First-principles data

[r2SCAN meta-GGA] Ni₂RuPdAl₄ in R3̄m, #166: quadrupole coupling size (Ru) = 34.6 MHz, highest NQR line (Ru) = 10.4 MHz, field gradient Vzz (Pd) = 0.61 ×10²¹ V/m², field gradient's asymmetry (Pd) = 0.00, quadrupole coupling size (Pd) = 9.77 MHz, highest NQR line (Pd) = 2.93 MHz
[r2SCAN meta-GGA] Au₄GaSn₂Sb in P2/m, #10: quadrupole coupling size (Sb) = 58.2 MHz, highest NQR line (Sb) = 16.3 MHz